First-principles data

According to PET-MAD-S 1.6+D3(BJ) (machine-learned potential), C6H2F4O2 (P21/c) (+3% biaxial (010) strain at constant perpendicular cell length) (remark: without LO-TO splitting) has a highest zone-center phonon of 3494 cm-1.